| compound | case | functional | length of the Si–O bond to the leaving group [Å] | imaginary frequency magnitude [cm⁻¹] |
|---|---|---|---|---|
| second transition state in the aqueous cleavage of the Si-O bond of Si(OCH2CH3)3-OCH2CH3 by water | 3 further explicit waters, in pure water, associative path; at this point: 2 H transfers | B3LYP-D4/C-PCM | 1.800 | 708 |